Calculated properties

When a neutral Hf-site vacancy in hexagonal HfB2 (supercell size: 24 atoms) is calculated with PBEsol, the density of states within about 0.4 eV of the Fermi level is 0.159 states/eV per atom.
When a 2D sheet of Bi4SSe3Te2 (C2/m) (thickness of 2 layers) is calculated with PBE+D3(BJ), the cleavage energy is 0.4 J/m2.